Simulation summary

RbH3Cu2S2O10 (space group C2/m, no. 12) / r2SCAN (remark: not the ground state) / ⟨d⟩ from the Rb site to its 8 NNs: 2.856 Å